Formula & Symmetry & Theory & Remark & Result \\
\hline
platinum germanide (Pt2Ge) & P6_3/mmc & DFT (PBEsol) & without LO-TO splitting & highest phonon wavenumber at q = 0 (without LO–TO splitting) 249 1/cm \\
Hf3VCN3 & I4mm & r2SCAN meta-GGA & not the ground state & heat of formation -1.60 eV/atom \\
barium zincate & P3_121 & r²SCAN+D3(BJ) & - & calculated minimum direct band gap 2.915 eV \\
GaAl4N2As3 & R3m & DFT (PBEsol) & - & V/N 17.4 Å³ per atom \\